Computed values

RuTlF6 (R-3m), (11-20) surface, 7.7 Å film by GGA-PBEsol => computed energy gap 1.00 eV